Crystal	System	Theory	Remark	Result
splitting of CHNH* into CH* + NH* on the mixed aluminum/iridium-terminated IrAl(110) surface	-	r²SCAN+rVV10//rev-vdW-DF2	not checked against measurements	ΔE of reaction with adsorbates at infinite separation 0.26 eV
amorphous mixed oxide of indium, gallium and zinc in the atomic proportions 10:1:1	O atom (bonded to 3 In and 1 Zn; 3.07 Å from the defect) at an O vacancy (charge +2; the missing O was bonded to 3 In and 1 Zn; nearest metals Zn at 2.3 Å, In at 2.3 Å, In at 2.4 Å, In at 2.7 Å and Zn at 3.1 Å)	HSE06 on r²SCAN geometries	such values missed their lab check; a learned potential made the glass	¹⁷O quadrupole coupling constant (C_Q) 1.32 MHz
aqueous GeH3-SiH3 + HF2⁻ reaction (Ge–Si cleavage, SiGe cluster model)	3 further explicit waters, etchant at 1 mol/L, direct path with no adduct	r²SCAN-D4/SMD//B3LYP-D4	this method missed its lab check; ωB97M-V's barriers for Ge and SiGe are far above those from measured etch rates	ΔG‡(25 °C, largest rise from reactants or any earlier minimum) 159.5 kJ/mol; log10 of the reaction rate per bond in 1/s from the Eyring equation at 25 °C with 1 M etchant -15.2
AlHBr2* → AlHBr* + Br* on Mo(110)	-	harmonic transition-state theory on optB88-vdW//rev-vdW-DF2	the same calculation in rev-vdW-DF2 missed its lab check on barriers; the saddle is mainly another motion than the bond's breaking	log10 of the forward rate constant in s⁻¹ at 200 °C 11.9; log10 of the forward rate constant in s⁻¹ at 300 °C 11.9; log10 of the forward rate constant in s⁻¹ at 400 °C 12.0; log10 of the reactive sticking probability at 300 °C 0.0
otherwise bare amorphous Al2O3 slab carrying 5.4 adsorbed HCl per nm²	1.11 nm² cell	r²SCAN+rVV10	a rebuilt layer, which a real surface needn't reach; from a provisional projection; one patch of a glass that a learned potential made	mean ICOHP of the intact O–Al back bonds before modification, for surface O bonded to 1 H of the added atoms -7.21 eV; mean ICOHP of the intact O–Al back bonds after modification, for surface O bonded to 1 added H -5.14 eV
WCl4⁺ formation from gas-phase WOCl4 (e⁻ + WOCl4 → WCl4⁺ + O + 2e⁻)	-	ωB97M-V//ωB97X-D3(BJ)	not checked against measurements	thermodynamic threshold (T = 0 K) 14.07 eV
BeO (wurtzite), Mg content 50% of cation sites	stress-free, one quasi-random Be24Mg24O48 cell, single domain	r²SCAN	not checked against measurements	C11 239 GPa; C12 113 GPa; C13 115 GPa; C33 187 GPa; C44 92 GPa
SiCl4 + SiF2 → SiCl3SiClF2 (insertion, gas phase)	-	ωB97M-V//ωB97X-D3(BJ)	-	κ_Eck at 100 °C for the highest-lying TS 1; κ_Eck at 200 °C for the highest-lying TS 1; κ_Eck at 300 °C for the highest-lying TS 1; κ_Eck at 400 °C for the highest-lying TS 1
amorphous oxide of Ga and Zn in the atomic ratio 5:1	O atom (bonded to 2 Ga and 1 Zn; 2.46 Å from the defect) at interstitial H (charge -1; as H on metal; nearest metals Ga at 1.7 Å, Ga at 2.0 Å, Ga at 2.5 Å, Zn at 2.9 Å and Ga at 3.1 Å)	HSE06 on r²SCAN geometries	such values missed their lab check; a learned potential made the glass; usually not the lowest form at this charge	¹⁷O quadrupole coupling constant (C_Q) 6.00 MHz
rutile cell of 8 TiO2 formula units with 1 Ti replaced with Gd and 1 H inserted interstitially	lowest arrangement found, stress-free, space group P1, the ideal rutile cell's axes a ≤ b	r²SCAN+rVV10	not checked against measurements	lattice parameter a 4.650 Å; lattice parameter b 4.765 Å; unit-cell edge length c 3.034 Å; formula unit volume V_fu 33.55 Å3; max. cell-angle deviation from 90° 3.5 degrees
nitrogen incorporated in place of oxygen in an amorphous In-Zn-O network (In-to-Zn ratio of 1 to 2)	mean over sites	HSE06	a learned potential made the glass; not checked against measurements, and a related check on crystals missed; a single hole may be bound too weakly	effective correlation energy U -0.23 eV
HfCl4 adsorbed on Si(111), with one Cl on each top Si atom	coverage 0.87 per nm², intact	r²SCAN+rVV10	-	q_ads (Bader, net) 0.01 e; vacuum level shift ΔE_vac due to adsorption 0.03 eV